First-principles data

Task: estimate the RPBE-D3//r2SCAN+rVV10 result for W(CO)6 adsorbed on α-cristobalite SiO2(101) with 2.4 OSiMe3 and 2.4 OH per nm² (coverage 0.61 per nm², intact) (remark: not checked against measurements; one of several forms of this termination).
Answer: adsorption energy (negative if bound) -0.52 eV